DFT results

| compound | symmetry | method | mean phonon frequency ⟨ω⟩ for Lu atoms [cm-1] | mean phonon frequency ⟨ω⟩ for Cu atoms [cm-1] | mean phonon frequency ⟨ω⟩ for O atoms [cm-1] |
|---|---|---|---|---|---|
| tetragonal LuCu2O4 | I4_1/a | r2SCAN | 129 | 255 | 452 |